compound; space group; system; theory; remark; energy of substitution [eV]
Ba2ZnO3; C2/c; Y substituting for Ba (site 1 of 2), 1 in 8; vdW-DF2; doubtful: it includes the strain energy of another functional's geometry; 0.5